According to GLLB-SC, monoclinic Ge4S2SeTe (Pm, no. 6) (+2% biaxial strain in the (001) plane) has an electron effective mass m* of 0.28 mₑ.